Calculated properties

Formula & Symmetry & System & Method & Ionisation energy [eV] \\
\hline
WTi2O6(10-10) surface & P-31m, trigonal & 4.3 Å thin film & HSE06 & 3.28 \\